[r²SCAN] SrPr4Sn15 (space group P4/mmm, tetragonal), point defect Cl_i (remark: with one Sn atom pushed out of its site): volume that one added Cl atom takes up = 58.9 Å³
[r²SCAN] Ta2S (space group Pbcm), interstitial Cl (remark: with one S atom pushed out of its site): volume that one added Cl atom takes up = 29.6 Å³
[r²SCAN] Hf4CN3 (space group R-3m), interstitial Cl (remark: with one N atom pushed out of its site): volume that one added Cl atom takes up = 24.0 Å³